DFT results

Calculations on hexagonal TiCuAl2 (space group P-6m2) with PBEsol yield a crystal density of 4.680 g/cm3, an average distance from each atom to its closest neighbor of 2.629 angstrom, a unit-cell edge length a of 2.815 angstrom, a unit-cell edge length c of 8.553 angstrom and a mean Cu-site bond distance (CN = 12) of 2.693 angstrom.
With PET-OMAD-S (machine-learned potential), we obtain for cubic lithium metal (space group Fm-3m) a K_0 of 13 GPa. Measurements on Li (Im-3m) find a bulk modulus of 12 GPa (298 K).
With HSE06, we obtain for 3C-gallium(III) phosphide a calculated lowest direct band-gap energy E_dir of 2.899 eV. Experimentally, GaP (F-43m) has a smallest direct gap of 2.74 eV.
Calculations on tetragonal CaNi2P2 (space group I4/mmm) with PBEsol (remark: without LO-TO splitting) yield a top zone-centre optical mode of 379 cm-1.